Relaxed structures from a DFT study of these cases:
- bis(ethylcyclopentadienyl)ruthenium adsorbed on a full inhibitor layer of aniline (bound by aniline → C6H6N* + ½ H2; 3.9 per nm²) on bare Cu(100)
- the reaction Ru(EtCp)2 → C14H17Ru* + H* (by C-H scission; Ru(EtCp)2 = bis(ethylcyclopentadienyl)ruthenium) at a full inhibitor layer of aniline (bound by aniline → C6H6N* + ½ H2; 3.9 per nm²) on bare Cu(100)
- the reaction [C6H6N]* + Ru(EtCp)2 → EtCp* + [C6H6N]Ru(EtCp) (Ru(EtCp)2 = bis(ethylcyclopentadienyl)ruthenium) at a full inhibitor layer of aniline (bound by aniline → C6H6N* + ½ H2; 3.9 per nm²) on bare Cu(100)
- bis(ethylcyclopentadienyl)ruthenium adsorbed on a full inhibitor layer of aniline (bound by aniline → C6H6N* + ½ H2; 3.9 per nm²), less one molecule per cell, on bare Cu(100)
- the reaction Ru(EtCp)2 → C14H17Ru* + H* (by C-H scission; Ru(EtCp)2 = bis(ethylcyclopentadienyl)ruthenium) at a full inhibitor layer of aniline (bound by aniline → C6H6N* + ½ H2; 3.9 per nm²), less one molecule per cell, on bare Cu(100)

They can include metastable forms and reference structures, such as a clean host or a free molecule. Learned potentials proposed many of the starting structures, and made any amorphous part.

A slab (C32Cu64H36N3Ru), relaxed in r2SCAN+rVV10 with the first 32 atoms held:
136
Lattice="10.07 0 0 0 10.07 0 0 0 30" pbc="T T F"
Cu 1.259 1.259 6
Cu 3.776 1.259 6
Cu 6.294 1.259 6
Cu 8.811 1.259 6
Cu 1.259 3.776 6
Cu 3.776 3.776 6
Cu 6.294 3.776 6
Cu 8.811 3.776 6
Cu 1.259 6.294 6
Cu 3.776 6.294 6
Cu 6.294 6.294 6
Cu 8.811 6.294 6
Cu 1.259 8.811 6
Cu 3.776 8.811 6
Cu 6.294 8.811 6
Cu 8.811 8.811 6
Cu 0 0 7.78
Cu 2.518 0 7.78
Cu 5.035 0 7.78
Cu 7.552 0 7.78
Cu 0 2.518 7.78
Cu 2.518 2.518 7.78
Cu 5.035 2.518 7.78
Cu 7.552 2.518 7.78
Cu 0 5.035 7.78
Cu 2.518 5.035 7.78
Cu 5.035 5.035 7.78
Cu 7.552 5.035 7.78
Cu 0 7.552 7.78
Cu 2.518 7.552 7.78
Cu 5.035 7.552 7.78
Cu 7.552 7.552 7.78
Cu 8.795 1.23 9.529
Cu 1.274 1.258 9.52
Cu 6.262 3.764 9.544
Cu 8.859 3.807 9.54
Cu 6.257 1.245 9.603
Cu 3.813 1.27 9.603
Cu 1.285 3.806 9.567
Cu 3.762 3.793 9.606
Cu 1.239 6.31 9.595
Cu 3.784 6.272 9.619
Cu 6.267 6.288 9.595
Cu 8.85 6.304 9.593
Cu 1.221 8.783 9.579
Cu 3.808 8.814 9.577
Cu 6.291 8.812 9.605
Cu 8.789 8.803 9.578
Cu 7.603 2.526 11.192
Cu 10.059 2.481 11.217
Cu 7.578 4.992 11.221
Cu 0.018 0.05 11.259
Cu 2.506 2.466 11.269
Cu 7.527 7.488 11.312
Cu 2.525 7.608 11.272
Cu 2.481 10.063 11.276
Cu 4.966 0.001 11.436
Cu 7.558 0.055 11.36
Cu 5.078 2.503 11.446
Cu 0.001 4.97 11.421
Cu 5.045 5.018 11.419
Cu 2.517 5.09 11.406
Cu 5.02 7.533 11.429
Cu 10.051 7.654 11.48
N 4.971 3.739 13.001
N 1.24 5.27 12.965
H 1.213 2.596 13.062
H 7.647 3.283 13.095
N 8.886 7.438 13.127
H 1.2 6.243 13.261
H 4.019 3.77 13.36
H 8.766 6.453 13.367
C 7.724 8.122 13.361
C 7.727 9.559 13.408
C 6.458 7.457 13.543
C 6.514 0.197 13.551
C 5.271 9.598 13.611
H 8.671 10.054 13.621
H 6.542 1.265 13.734
H 6.461 6.388 13.721
C 5.266 8.183 13.673
H 4.378 0.083 13.881
H 4.353 7.663 13.949
C 1.499 3.079 14.004
C 7.226 3.77 13.981
C 5.843 3.998 14.062
C 1.5 4.479 14.083
H 0.551 8.971 14.639
H 9.146 3.901 14.92
H 1.746 1.209 14.991
C 8.085 4.106 15.021
C 1.786 2.286 15.103
C 5.358 4.547 15.263
C 1.777 5.052 15.337
H 4.293 4.726 15.358
H 1.778 6.132 15.437
C 0.667 8.65 15.665
H 7.963 1.195 15.8
H 9.125 7.104 15.877
H 6.688 8.769 16.009
C 7.586 4.666 16.191
C 2.077 2.864 16.335
C 6.213 4.87 16.304
C 9.947 7.651 16.318
C 2.053 4.253 16.439
H 2.392 9.869 16.429
C 1.639 9.116 16.603
H 4.985 0.41 16.699
C 8.195 0.915 16.818
H 4.369 8.83 16.892
H 8.254 4.907 17.007
C 6.52 8.988 17.067
H 2.29 2.244 17.196
H 5.799 5.291 17.214
C 5.11 9.545 17.253
H 9.786 2.383 17.373
H 2.276 4.73 17.388
Ru 9.703 9.515 17.378
H 6.611 8.033 17.595
C 7.586 9.915 17.552
C 9.158 1.553 17.656
C 0.361 7.488 17.658
C 1.457 8.398 17.825
H 4.902 9.751 18.306
H 0.182 5.504 18.401
H 8.814 6.483 18.588
C 9.906 6.511 18.667
H 2.038 8.533 18.724
C 9.15 0.889 18.92
C 8.175 9.914 18.859
H 7.929 9.222 19.652
H 9.77 1.132 19.77
C 0.242 6.825 20.1
H 1.324 6.757 20.229
H 10.007 7.838 20.373
H 9.851 6.125 20.797

A slab (C32Cu64H36N3Ru), relaxed in r2SCAN+rVV10 with the first 32 atoms held:
136
Lattice="10.07 0 0 0 10.07 0 0 0 30" pbc="T T F"
Cu 1.259 1.259 6
Cu 3.776 1.259 6
Cu 6.294 1.259 6
Cu 8.811 1.259 6
Cu 1.259 3.776 6
Cu 3.776 3.776 6
Cu 6.294 3.776 6
Cu 8.811 3.776 6
Cu 1.259 6.294 6
Cu 3.776 6.294 6
Cu 6.294 6.294 6
Cu 8.811 6.294 6
Cu 1.259 8.811 6
Cu 3.776 8.811 6
Cu 6.294 8.811 6
Cu 8.811 8.811 6
Cu 0 0 7.78
Cu 2.518 0 7.78
Cu 5.035 0 7.78
Cu 7.552 0 7.78
Cu 0 2.518 7.78
Cu 2.518 2.518 7.78
Cu 5.035 2.518 7.78
Cu 7.552 2.518 7.78
Cu 0 5.035 7.78
Cu 2.518 5.035 7.78
Cu 5.035 5.035 7.78
Cu 7.552 5.035 7.78
Cu 0 7.552 7.78
Cu 2.518 7.552 7.78
Cu 5.035 7.552 7.78
Cu 7.552 7.552 7.78
Cu 1.296 1.227 9.537
Cu 8.788 1.234 9.526
Cu 8.827 3.8 9.543
Cu 3.774 8.833 9.543
Cu 3.798 1.274 9.613
Cu 6.274 1.265 9.607
Cu 1.289 3.816 9.552
Cu 3.774 3.794 9.607
Cu 6.249 3.777 9.571
Cu 1.249 6.326 9.609
Cu 3.741 6.279 9.592
Cu 6.285 6.283 9.571
Cu 8.838 6.284 9.575
Cu 1.256 8.775 9.589
Cu 6.32 8.813 9.617
Cu 8.794 8.799 9.556
Cu 10.056 0.027 11.216
Cu 0.018 2.472 11.181
Cu 7.613 2.532 11.233
Cu 7.539 5.019 11.243
Cu 2.508 2.5 11.251
Cu 5.061 7.555 11.302
Cu 5.031 10.06 11.311
Cu 2.486 0.003 11.435
Cu 7.528 0.06 11.424
Cu 10.034 4.92 11.398
Cu 2.48 5.095 11.433
Cu 7.516 7.498 11.358
Cu 10.055 7.568 11.377
Cu 2.573 7.655 11.413
Cu 5.101 2.496 11.486
Cu 5.003 5.07 11.467
H 3.877 6.465 11.939
N 8.854 7.526 12.942
N 4.942 3.756 13.021
H 7.638 3.986 13.041
N 1.135 5.187 12.965
H 9.707 10.061 13.04
H 1.044 2.496 13.228
H 1.096 6.167 13.235
C 2.4 9.084 13.235
H 3.984 3.695 13.359
H 8.667 6.638 13.404
H 2.432 7.985 13.399
C 8.662 9.908 13.358
C 8.261 8.569 13.626
H 1.421 9.359 13.64
H 4.489 9.464 13.65
H 8.43 1.92 13.85
C 8.048 0.92 14.022
C 7.149 4.2 14.002
H 3.436 0.724 14.074
C 1.305 3.037 14.143
C 5.759 4.052 14.113
C 1.364 4.439 14.121
C 3.506 9.702 14.094
C 7.265 8.372 14.602
H 6.963 7.357 14.848
C 7.053 0.697 14.955
H 9.018 4.603 14.969
C 7.943 4.526 15.094
H 1.48 1.245 15.313
C 1.536 2.329 15.314
C 1.661 5.094 15.327
H 1.718 6.177 15.345
H 3.702 7.01 15.313
C 6.709 9.447 15.269
C 5.203 4.228 15.392
H 9.95 7.325 15.439
H 6.59 1.532 15.469
H 4.133 4.103 15.515
C 3.539 9.236 15.522
H 9.662 9.988 15.725
C 3.692 7.88 15.955
H 5.987 9.256 16.051
C 7.371 4.716 16.349
C 0.031 7.885 16.349
C 1.842 2.995 16.498
C 1.895 4.383 16.493
C 5.994 4.555 16.483
C 9.955 9.293 16.496
H 3.629 1.071 16.684
C 3.66 10.062 16.687
Ru 1.949 8.717 16.986
H 7.989 4.975 17.2
H 2.034 2.436 17.405
H 2.155 4.925 17.396
C 3.919 7.872 17.365
H 5.525 4.681 17.453
C 0.382 7.346 17.623
H 10.063 1.687 17.737
H 0.549 6.304 17.847
C 3.897 9.227 17.82
C 0.134 9.642 17.859
H 4.086 6.997 17.975
H 7.778 0.779 18.183
C 9.923 0.901 18.48
C 0.455 8.43 18.549
H 4.039 9.559 18.837
C 8.483 0.959 18.999
H 0.555 1.095 19.297
H 8.263 1.939 19.428
H 0.697 8.353 19.599
H 8.309 0.201 19.765

A slab (C32Cu64H36N3Ru), relaxed in r2SCAN+rVV10 with the first 32 atoms held:
136
Lattice="10.07 0 0 0 10.07 0 0 0 30" pbc="T T F"
Cu 1.259 1.259 6
Cu 3.776 1.259 6
Cu 6.294 1.259 6
Cu 8.811 1.259 6
Cu 1.259 3.776 6
Cu 3.776 3.776 6
Cu 6.294 3.776 6
Cu 8.811 3.776 6
Cu 1.259 6.294 6
Cu 3.776 6.294 6
Cu 6.294 6.294 6
Cu 8.811 6.294 6
Cu 1.259 8.811 6
Cu 3.776 8.811 6
Cu 6.294 8.811 6
Cu 8.811 8.811 6
Cu 0 0 7.78
Cu 2.518 0 7.78
Cu 5.035 0 7.78
Cu 7.552 0 7.78
Cu 0 2.518 7.78
Cu 2.518 2.518 7.78
Cu 5.035 2.518 7.78
Cu 7.552 2.518 7.78
Cu 0 5.035 7.78
Cu 2.518 5.035 7.78
Cu 5.035 5.035 7.78
Cu 7.552 5.035 7.78
Cu 0 7.552 7.78
Cu 2.518 7.552 7.78
Cu 5.035 7.552 7.78
Cu 7.552 7.552 7.78
Cu 1.285 1.221 9.536
Cu 8.786 1.233 9.533
Cu 1.279 3.793 9.535
Cu 8.821 3.795 9.538
Cu 3.784 8.838 9.54
Cu 6.264 1.245 9.644
Cu 3.818 1.279 9.586
Cu 3.773 3.789 9.6
Cu 6.26 3.769 9.551
Cu 3.767 6.25 9.564
Cu 1.245 6.324 9.589
Cu 6.278 6.299 9.577
Cu 8.832 6.298 9.575
Cu 1.272 8.793 9.619
Cu 6.3 8.831 9.649
Cu 8.792 8.806 9.564
Cu 0.001 0.042 11.243
Cu 0.017 2.481 11.194
Cu 2.503 2.485 11.24
Cu 7.624 2.533 11.247
Cu 7.534 5.011 11.232
Cu 5.045 7.54 11.324
Cu 2.585 7.569 11.313
Cu 2.521 0.036 11.429
Cu 4.969 0.012 11.428
Cu 7.52 0.058 11.437
Cu 10.009 4.943 11.36
Cu 2.463 5.008 11.371
Cu 5.019 5.067 11.426
Cu 7.516 7.499 11.363
Cu 0.023 7.616 11.401
Cu 5.128 2.546 11.461
H 3.832 7.186 12.338
N 1.15 5.255 12.876
N 8.853 7.5 12.93
N 4.855 3.813 12.984
H 1.169 6.25 13.089
H 9.71 10.008 13.126
C 3.476 0.137 13.234
H 7.537 4.037 13.16
H 0.888 2.593 13.282
H 3.877 3.757 13.261
H 8.69 6.601 13.378
H 4.509 9.817 13.373
C 8.667 9.861 13.45
H 3.512 1.174 13.587
C 8.228 8.523 13.628
H 2.399 8.377 13.742
H 8.425 1.858 14.003
C 8.026 0.855 14.11
C 5.611 4.038 14.139
C 7.006 4.173 14.111
C 1.238 4.569 14.086
C 2.544 9.386 14.147
H 1.554 9.852 14.147
C 1.094 3.178 14.184
C 7.142 8.302 14.5
H 6.794 7.285 14.66
C 6.944 0.614 14.938
C 6.532 9.363 15.148
H 8.819 4.503 15.205
H 1.537 6.371 15.214
C 7.737 4.423 15.264
C 1.459 5.29 15.266
H 6.447 1.436 15.441
C 1.181 2.544 15.413
H 3.901 4.03 15.445
C 4.979 4.144 15.39
H 1.04 1.47 15.476
C 3.04 9.245 15.563
H 3.465 7.047 15.708
H 5.71 9.162 15.822
H 9.238 9.214 16.065
C 3.457 8.019 16.181
H 3.105 1.272 16.355
C 3.264 0.219 16.52
C 5.71 4.398 16.541
C 7.095 4.544 16.493
C 1.575 4.649 16.49
C 1.446 3.268 16.573
H 9.984 6.712 16.722
C 9.711 8.912 16.987
H 9.494 1.612 17.269
C 0.036 7.589 17.336
Ru 1.81 8.868 17.347
H 7.665 4.744 17.392
H 1.775 5.243 17.376
H 1.542 2.757 17.522
H 5.186 4.48 17.488
C 3.912 8.302 17.503
C 3.794 9.709 17.712
H 7.394 0.513 18.074
C 9.992 9.778 18.088
C 9.474 1.1 18.233
H 4.294 7.581 18.211
H 4.071 0.174 18.608
C 0.589 7.629 18.652
C 8.033 1.08 18.754
H 7.631 2.093 18.83
H 0.038 1.672 18.917
C 0.523 8.98 19.111
H 0.979 6.788 19.207
H 7.978 0.61 19.738
H 0.849 9.341 20.076

A slab (C18Cu64H18N3), relaxed in r2SCAN+rVV10 with the first 32 atoms held:
103
Lattice="10.07 0 0 0 10.07 0 0 0 25" pbc="T T F"
Cu 1.259 1.259 6
Cu 3.776 1.259 6
Cu 6.294 1.259 6
Cu 8.811 1.259 6
Cu 1.259 3.776 6
Cu 3.776 3.776 6
Cu 6.294 3.776 6
Cu 8.811 3.776 6
Cu 1.259 6.294 6
Cu 3.776 6.294 6
Cu 6.294 6.294 6
Cu 8.811 6.294 6
Cu 1.259 8.811 6
Cu 3.776 8.811 6
Cu 6.294 8.811 6
Cu 8.811 8.811 6
Cu 0 0 7.78
Cu 2.518 0 7.78
Cu 5.035 0 7.78
Cu 7.552 0 7.78
Cu 0 2.518 7.78
Cu 2.518 2.518 7.78
Cu 5.035 2.518 7.78
Cu 7.552 2.518 7.78
Cu 0 5.035 7.78
Cu 2.518 5.035 7.78
Cu 5.035 5.035 7.78
Cu 7.552 5.035 7.78
Cu 0 7.552 7.78
Cu 2.518 7.552 7.78
Cu 5.035 7.552 7.78
Cu 7.552 7.552 7.78
Cu 8.795 1.234 9.532
Cu 1.27 1.254 9.518
Cu 6.26 3.766 9.548
Cu 8.854 3.805 9.544
Cu 3.819 1.267 9.597
Cu 6.262 1.253 9.609
Cu 1.279 3.802 9.563
Cu 3.761 3.792 9.596
Cu 1.237 6.306 9.595
Cu 3.779 6.27 9.613
Cu 6.268 6.292 9.597
Cu 8.845 6.305 9.597
Cu 1.224 8.779 9.577
Cu 3.812 8.817 9.575
Cu 6.301 8.82 9.608
Cu 8.79 8.804 9.584
Cu 2.498 2.459 11.247
Cu 7.605 2.537 11.208
Cu 10.066 2.477 11.232
Cu 7.567 4.995 11.227
Cu 0.029 0.048 11.257
Cu 7.528 7.489 11.331
Cu 2.534 7.602 11.266
Cu 2.491 10.061 11.275
Cu 4.976 0.004 11.439
Cu 7.566 0.066 11.369
Cu 5.071 2.511 11.444
Cu 5.031 5.036 11.411
Cu 10.059 4.957 11.417
Cu 2.507 5.067 11.403
Cu 5.024 7.547 11.401
Cu 10.058 7.645 11.476
N 4.873 3.761 12.978
N 1.246 5.278 12.951
H 7.547 3.456 13.148
N 8.932 7.434 13.148
H 1.452 2.613 13.232
H 1.185 6.268 13.184
H 3.905 3.776 13.292
H 8.788 6.452 13.386
C 7.788 8.144 13.383
C 7.832 9.581 13.415
C 6.647 0.257 13.553
C 6.507 7.519 13.581
C 5.383 9.695 13.617
H 8.796 10.052 13.592
H 6.71 1.324 13.73
C 5.34 8.284 13.703
H 6.474 6.451 13.762
H 4.508 0.212 13.88
C 7.079 3.888 14.04
H 4.408 7.791 13.963
C 5.685 4.046 14.079
C 1.36 4.567 14.147
C 1.477 3.17 14.174
H 8.956 4.104 15.047
C 7.883 4.248 15.113
H 1.679 1.397 15.35
C 5.125 4.542 15.269
H 4.047 4.658 15.336
C 1.592 2.479 15.371
C 1.356 5.242 15.381
H 1.252 6.323 15.387
C 7.316 4.771 16.27
C 5.93 4.901 16.339
C 1.588 3.158 16.585
C 1.466 4.545 16.576
H 7.942 5.054 17.107
H 5.466 5.289 17.239
H 1.676 2.619 17.519
H 1.457 5.094 17.511

A slab (C32Cu64H36N3Ru), relaxed in r2SCAN+rVV10 with the first 32 atoms held:
136
Lattice="10.07 0 0 0 10.07 0 0 0 30" pbc="T T F"
Cu 1.259 1.259 6
Cu 3.776 1.259 6
Cu 6.294 1.259 6
Cu 8.811 1.259 6
Cu 1.259 3.776 6
Cu 3.776 3.776 6
Cu 6.294 3.776 6
Cu 8.811 3.776 6
Cu 1.259 6.294 6
Cu 3.776 6.294 6
Cu 6.294 6.294 6
Cu 8.811 6.294 6
Cu 1.259 8.811 6
Cu 3.776 8.811 6
Cu 6.294 8.811 6
Cu 8.811 8.811 6
Cu 0 0 7.78
Cu 2.518 0 7.78
Cu 5.035 0 7.78
Cu 7.552 0 7.78
Cu 0 2.518 7.78
Cu 2.518 2.518 7.78
Cu 5.035 2.518 7.78
Cu 7.552 2.518 7.78
Cu 0 5.035 7.78
Cu 2.518 5.035 7.78
Cu 5.035 5.035 7.78
Cu 7.552 5.035 7.78
Cu 0 7.552 7.78
Cu 2.518 7.552 7.78
Cu 5.035 7.552 7.78
Cu 7.552 7.552 7.78
Cu 1.254 1.265 9.537
Cu 3.781 3.776 9.549
Cu 3.831 1.252 9.578
Cu 6.295 1.251 9.6
Cu 8.839 1.267 9.577
Cu 1.249 3.796 9.553
Cu 6.264 3.765 9.556
Cu 8.838 3.787 9.551
Cu 1.193 6.313 9.614
Cu 3.792 6.305 9.584
Cu 6.247 6.282 9.583
Cu 8.823 6.303 9.612
Cu 1.235 8.778 9.584
Cu 3.792 8.803 9.572
Cu 6.316 8.815 9.577
Cu 8.8 8.796 9.609
Cu 2.533 2.485 11.194
Cu 7.592 2.551 11.231
Cu 7.512 5.011 11.228
Cu 2.504 5.089 11.211
Cu 0.046 0.018 11.266
Cu 7.509 7.493 11.329
Cu 2.507 7.567 11.328
Cu 2.515 10.066 11.254
Cu 7.613 0.07 11.384
Cu 0.051 2.496 11.4
Cu 5.084 2.493 11.427
Cu 4.975 5.01 11.433
Cu 9.994 5.028 11.442
Cu 5.007 7.54 11.376
Cu 5.032 10.047 11.36
Cu 10.069 7.567 11.54
N 0.456 3.725 12.941
N 4.652 3.719 12.971
H 1.424 4.039 13.013
H 3.659 3.563 13.127
H 2.677 0.853 13.404
H 7.166 4.407 13.382
C 6.832 7.449 13.41
C 8.061 8.17 13.444
C 5.531 9.521 13.442
C 6.744 0.184 13.48
H 8.495 2.194 13.509
C 5.578 8.114 13.45
C 7.994 9.601 13.451
H 6.848 6.395 13.641
H 9.143 6.539 13.584
N 9.295 7.549 13.563
H 1.507 8.893 13.578
H 8.9 0.068 13.712
H 6.69 1.25 13.674
H 4.687 7.551 13.724
H 4.6 10.021 13.674
H 1.627 6.244 13.927
C 0.021 3.398 14.227
C 5.262 3.888 14.216
C 6.583 4.327 14.305
H 1.243 0.939 14.429
C 2.314 1.152 14.4
C 9.015 2.527 14.404
C 1.969 8.399 14.429
H 2.425 2.228 14.475
C 2.026 6.977 14.62
H 1.528 4.532 15.27
C 2.873 9 15.347
H 3.56 3.318 15.413
C 4.578 3.681 15.428
C 0.695 3.846 15.374
C 3.047 0.405 15.498
H 4.113 0.665 15.505
C 7.15 4.673 15.516
H 8.171 5.03 15.52
Ru 0.089 7.927 15.537
C 3.023 6.739 15.608
C 8.616 2.123 15.664
H 7.738 1.496 15.765
H 3.336 5.773 15.972
C 3.53 7.963 16.044
H 7.412 7.293 16.205
H 2.683 0.743 16.476
C 0.314 3.413 16.635
C 5.164 3.991 16.647
C 6.446 4.525 16.703
C 8.351 7.568 16.663
H 8.247 9.797 16.736
C 9.296 2.559 16.794
H 4.266 8.094 16.827
C 8.798 8.89 16.926
H 9.371 5.595 17.003
C 9.395 6.671 17.055
H 0.92 0.676 17.372
H 0.863 3.763 17.504
C 0.031 8.824 17.542
H 4.597 3.834 17.558
H 6.898 4.795 17.65
C 0.397 7.454 17.61
H 8.977 2.249 17.78
H 1.333 7.069 17.985
C 0.754 9.986 18.139
H 2.753 9.149 18.161
C 2.054 9.631 18.844
H 0.071 0.386 18.858
H 2.53 0.458 19.245
H 1.874 8.947 19.676
